crystal  symmetry  case  theory  result
GaSiS  R-3m  -  hybrid DFT (HSE06)  energy of formation -0.5 eV/atom
NaAsTe2  P21  gap: HSE06, wavelength: 1550, thickness: 500  r2SCAN with spin-orbit coupling, by independent particles and with the shift to HSE06's gap, at 1550 nm  refractive index at 1550 nm, if that lies below the direct gap with spin-orbit coupling 3.67; birefringence at 1550 nm, if that lies below the direct gap with spin-orbit coupling 0.467
Rb3BAs2  C2/c  -  r2SCAN+rVV10  largest Brillouin figure n⁷p²/ρv 1122.9 10⁻⁹ m² s/kg; change of the mean refractive index with pressure 23.39 10⁻³ per GPa; largest stress-optic coefficient 55.76 per TPa; largest acousto-optic figure of merit for longitudinal sound 27.5 10⁻¹⁵ s³/kg
NaLaGeSe4  P2_1  -  r2SCAN+rVV10  volume 27 Å³/atom
LiYSe2  Cm  gap: HSE06, wavelength: 589, thickness: 500  r2SCAN with independent particles and HSE06's gap  spread of the onset of absorption between polarisations 0.37 eV; absorption coefficient at 589 nm 0.10 per μm; limiting solar efficiency of a film 500 nm thick 4.5 %; electronic permittivity by independent particles 6.05
Rh2BeZn  P4/mmm  -  DFT (r2SCAN)  theoretical band gap 0.0 eV
LiNi4Sn5  P-6m2  -  DFT (r2SCAN)  energy of formation -0.2 eV/atom
Rb4BaCaAg2  P3m1  -  r2SCAN+rVV10  energy of formation -0.1 eV/atom